{"formula": "ScWB3", "sg": "Cmcm", "case": "(170) surface plane", "xc": "DFT (r2SCAN)", "work function [eV]": 4.27}